DFT results

## MoWS4 [P-6m2], (0001) plane strained biaxially by -2%
DFT (LDA) results
lowest q = 0 optical phonon frequency ν_opt (minus sign if imaginary): 33.92 cm^-1

## PtRh2Al3 [Cmmm]
PET-OMAD-S (machine-learned potential) results
lowest q = 0 optical phonon frequency ν_opt (minus sign if imaginary): 102.1 cm^-1